Computed values

crystal & symmetry & system & functional & result \\
\hline
Pd2Ni2Zn3 & R-3m & (100) surface, 10.0 Å film & PBEsol & DOS within ~0.2 eV of E$_F$ 0.573 states/eV per atom \\
LaAuSn & F-43m & (110) surface, 4.9 Å film & HSE06 & conduction band minimum below the vacuum level 2.74 eV \\